Computed values

[r²SCAN] Zn3V2O8 in C2/c: square root of the 1D mean-square displacement of O at 0 K = 6.0 pm, square root of the 1D mean-square displacement of O at 300 K = 10.2 pm, square root of the 1D mean-square displacement of V at 0 K = 3.9 pm, square root of the 1D mean-square displacement of V at 300 K = 7.8 pm, square root of the 1D mean-square displacement of Zn at 0 K = 4.4 pm, square root of the 1D mean-square displacement of Zn at 300 K = 9.5 pm
[r²SCAN] KHoS2 in R-3m, rhombohedral: square root of the 1D mean-square displacement of S at 0 K = 5.1 pm, square root of the 1D mean-square displacement of S at 300 K = 9.1 pm, square root of the 1D mean-square displacement of K at 0 K = 5.9 pm, square root of the 1D mean-square displacement of K at 300 K = 11.8 pm, square root of the 1D mean-square displacement of Ho at 0 K = 3.4 pm, square root of the 1D mean-square displacement of Ho at 300 K = 8.6 pm
[r²SCAN] alpha-cristobalite silicon(IV) oxide: square root of the 1D mean-square displacement of O at 0 K = 6.3 pm, square root of the 1D mean-square displacement of O at 300 K = 12.8 pm, square root of the 1D mean-square displacement of Si at 0 K = 4.4 pm, square root of the 1D mean-square displacement of Si at 300 K = 9.0 pm
[r²SCAN] double perovskite Ba2YSbO6 in Fm-3m, cubic: square root of the 1D mean-square displacement of O at 0 K = 6.3 pm, square root of the 1D mean-square displacement of O at 300 K = 10.3 pm, square root of the 1D mean-square displacement of Y at 0 K = 3.2 pm, square root of the 1D mean-square displacement of Y at 300 K = 5.7 pm, square root of the 1D mean-square displacement of Sb at 0 K = 2.7 pm, square root of the 1D mean-square displacement of Sb at 300 K = 4.9 pm
[r²SCAN] chalcopyrite Ga0.5Al0.5As: square root of the 1D mean-square displacement of Al at 0 K = 5.1 pm, square root of the 1D mean-square displacement of Al at 300 K = 8.9 pm, square root of the 1D mean-square displacement of Ga at 0 K = 4.3 pm, square root of the 1D mean-square displacement of Ga at 300 K = 9.1 pm, square root of the 1D mean-square displacement of As at 0 K = 4.0 pm, square root of the 1D mean-square displacement of As at 300 K = 8.3 pm
[r²SCAN] Cu2InBS4 in I-4: square root of the 1D mean-square displacement of B at 0 K = 5.9 pm, square root of the 1D mean-square displacement of B at 300 K = 8.4 pm, square root of the 1D mean-square displacement of S at 0 K = 4.8 pm, square root of the 1D mean-square displacement of S at 300 K = 8.3 pm, square root of the 1D mean-square displacement of Cu at 0 K = 5.3 pm, square root of the 1D mean-square displacement of Cu at 300 K = 11.7 pm
[r²SCAN] Li2In2SiS6 in Cc, monoclinic: square root of the 1D mean-square displacement of In at 0 K = 4.3 pm, square root of the 1D mean-square displacement of In at 300 K = 11.7 pm
[r²SCAN] orthorhombic Ba2SiO4 in Pnma: square root of the 1D mean-square displacement of O at 0 K = 6.5 pm, square root of the 1D mean-square displacement of O at 300 K = 11.4 pm, square root of the 1D mean-square displacement of Si at 0 K = 4.2 pm, square root of the 1D mean-square displacement of Si at 300 K = 7.4 pm, square root of the 1D mean-square displacement of Ba at 0 K = 3.8 pm, square root of the 1D mean-square displacement of Ba at 300 K = 9.3 pm